- Fe2Mn7 (#189): PET-OMat-S (machine-learned potential) wavenumber of the lowest-lying optical phonon at the Brillouin zone centre (negative if imaginary) 87.49 cm-1
- HfTiMo2O10 (P-1), +1.6% uniaxial strain along [001]: r2SCAN electron band mass 1.15 m_e
- W2CoNi2Si4 (P3m1): SOGGA11 atomic volume 14.6 Å3/atom
- HfZrTaNbSn2 (#40): r2SCAN heat of formation -0.38 eV per atom
- Co4CuAg (#123): r2SCAN electronic DOS in a window of about ±0.2 eV centered on the Fermi energy 0.692 states/eV per atom, spin polarization near the Fermi level -65.10 %, largest atomic spin magnetic moment 1.894 μ_B
- MgC2 (P42/mnm): MS2 photon energy at which the absorption coefficient reaches 10 μm⁻¹ 4.802 eV, spectral reflectance at 589 nm 13.96 %, real part of the complex refractive index at 589 nm 2.193, 589 nm extinction coefficient 0.000, real part of the complex refractive index at 193 nm 2.436, 193 nm extinction coefficient 2.016
- Pu3Al (#99): PBEsol atomic volume 19.5 Å3/atom
- Au8Ge (I4/mmm): WC (remark: doubtful: it includes the strain energy of another functional's geometry) heat of formation 0.03 eV per atom